Calculated properties

r²SCAN on HSE06 geometries gives interstitial Mo in wurtzite GaN in P63mc (charge +2, spin 1, about Cs symmetry, nucleus: Ga with 4 N at 1.83 to 2.06 Å and 1 Mo at 2.43 Å, 2.43 Å from the atom with the most spin, mean of 2 alike) a ⁶⁹Ga quadrupole coupling constant of -59.3 MHz and a spin-up minus spin-down electron count in the atom's Voronoi cell of 0.024 electrons.